| Formula | System | Theory | Remark | Em of the substitutional W–Rh vacancy pair along [-101] [eV] | Em of the substitutional W–Rh vacancy pair along [1-21] [eV] |
|---|---|---|---|---|---|
| W diffusion along the coincidence interface of Rh(111) with Ta-terminated WC-type TaN(0001) | matched at 16:13 surface cells, rotated by 13.9°, TaN strained by 1.5% and 1.5% | RPBE | the same calculation in r2SCAN missed its lab check; an idealized interface; metastable, as the host can rebuild around the defect | 2.17 | 2.17 |